First-principles data

* diamond cubic Si, Pd_Si defect: r2SCAN meta-GGA distance from the Pd atom to its nearest neighbour, Si (charge +2) 2.41 Å, displacement of the Pd atom from the lattice site (charge +2) 0.07 Å, distance from the Pd atom to its nearest neighbour, Si (charge +1) 2.37 Å, displacement of the Pd atom from the lattice site (charge +1) 0.08 Å